With r²SCAN+rVV10, we obtain for clean CoSi2(111) (Si-Co-Si trilayer at the surface) after uptake of 8.2 I/nm² (1.10 nm^2 surface supercell) (remark: from a provisional projection) a mean ICOHP of the intact back bonds to Co before the modification (surface Si bonded to 1 I of the added atoms) of -2.43 eV and a mean ICOHP of the intact back bonds to Co after the modification (surface Si bonded to 1 I of the added atoms) of -2.37 eV.